We ran DFT (r2SCAN) on cooperite (platinum(II) sulfide) and found that its electron mass m* in the basal (ab) plane is 1.2 mₑ and its electron m* (∥ c) is 0.70 mₑ.
When RhWV4 (C2/m) is calculated with DFT (r2SCAN) (remark: metallic, and in good metals electrons carry most of the heat), the Pugh's ratio B/G is 2.44, the longitudinal acoustic velocity is 6.09 km/s, the transverse speed of sound is 3.13 km/s, the average sound velocity is 3.51 km/s, the Debye temperature is 437 K and the minimal lattice thermal conductivity (k_min) is 1.2 W m-1 K-1.
When C8H24F6N7NiP (P-1) is calculated with r2SCAN+rVV10, the average Bader volume of Ni is 9.3 Å³, the average Bader volume of C is 8.0 Å³, the average Bader volume of P is 2.1 Å³, the average Bader volume of N is 11.2 Å³, the average Bader volume of H is 5.8 Å³ and the average Bader volume of F is 14.4 Å³.
When Zn3Cu2Ni2 (Cmmm) is calculated with DFT (r2SCAN), the principal EFG component Vzz at the Ni site is 3.59 ×10²¹ V/m², the EFG asymmetry parameter η at the Ni site is 0.06, the Ni quadrupolar coupling constant CQ (absolute value) is 14.1 MHz, the highest pure quadrupole resonance frequency of nickel is 7.03 MHz, the principal EFG component Vzz at the Cu site is -1.99 ×10²¹ V/m² and the EFG asymmetry parameter η at the Cu site is 0.01.
When PdRh2Y4 (R-3m) is calculated with DFT (r2SCAN), the G-modulus is 32.8 GPa, the Young's modulus is 87.5 GPa, the Poisson's coefficient ν is 0.33, the ρ_calc is 6.92 g/cm3, the bulk modulus B is 88.1 GPa and the A^U is 1.4.
When V3SnO9 (Cc) is calculated with r2SCAN+U, the hole band mass in a direction inclined at 5° to [001] is 3.0 mₑ, the b-axis hole mass mh,b is 3.6 mₑ and the hole effective mass at 5° from the normal to the bc plane is 17 mₑ.
We ran r2SCAN+rVV10 on PrLaCs2S4 (P2/m) (remark: 4f levels left out) and found that its energy above the convex hull is 2 meV per atom and its ρ_calc is 4.39 g/cm3.
We ran DFT (r2SCAN) on ordered SrIn1.5Ga0.5 (Cm) and found that its number of electrons in occupied 5s states per In atom is 1.2, its indium 5s band centre (filled states only, Fermi level at zero) is -6.00 eV, its number of electrons in occupied 5p states per In atom is 2.5, its indium 5p band centre (filled states only, Fermi level at zero) is -2.62 eV, its number of electrons in occupied 4s states per Ga atom is 1.2 and its gallium 4s band centre (filled states only, Fermi level at zero) is -6.50 eV.
When Sc6SbAs2Te3 (C2/m) is calculated with DFT (r2SCAN), the avg. Im ε_inter for λ from 800 to 2500 nm is 10.
When AuAg4Pt (C2/m) is calculated with DFT (r2SCAN), the avg. Im ε_inter for λ from 800 to 2500 nm is 24.
When Ti6ON5 (C2/m) is calculated with DFT (r2SCAN), the ρλ figure of merit along the worst transport axis is 12.8 ×10⁻¹⁶ Ω m².
We ran DFT (r2SCAN) on La2CaN2 (Immm) and found that its Drude plasma energy ħΩ_p is 2.79 eV, its r.m.s. Fermi speed is 4.29 ×10⁵ m/s, its bulk resistivity × electron mean free path is 28.3 ×10⁻¹⁶ Ω m², its lowest plasma frequency ωp is 1.16 eV, its largest intraband plasma frequency is 3.49 eV and its ρλ product along the best axis is 19.0 ×10⁻¹⁶ Ω m².
When Hf2Ni2GaBi (I-42d) is calculated with r2SCAN shifted to the HSE06 gap, the long-wavelength refractive index is 4.53, the electronic dielectric constant is 20.5, the index of refraction n for 589 nm light is 4.66, the Δn (long-wavelength limit) is 0.019, the birefringence at 589 nm is 0.406 and the direct absorption onset at α = 1 μm⁻¹ is 0.98 eV.
When Nb2YRb3O8 (P-3m1) is calculated with DFT (r2SCAN), the NN Nb–O separation is 1.79 Å, the NN Y–O separation is 2.27 Å and the NN Rb–O separation is 2.66 Å.
When LaYO4 (Cm) is calculated with DFT (r2SCAN), the average Bader volume of La is 17.9 Å³, the average Bader volume of Y is 12.8 Å³ and the average Bader volume of O is 13.5 Å³.
When ordered Cs1.5Rb0.5HgSn (Pm) is calculated with r2SCAN shifted to the HSE06 gap, the calculated E_onset − Eg is 0.03 eV, the direct absorption onset at α = 10 μm⁻¹ is 1.44 eV, the optical absorption coefficient for vertical transitions at a wavelength of 589 nm is 48 per μm and the ideal solar conversion efficiency of a 0.5 micron thick PV cell without phonon-assisted absorption is 22.5 %.